Calculated properties

Crystal; Symmetry; Method; Total magnetic moment per atom [μB/atom]
ZnCrF6; R-3; MS-B86bl; 0.2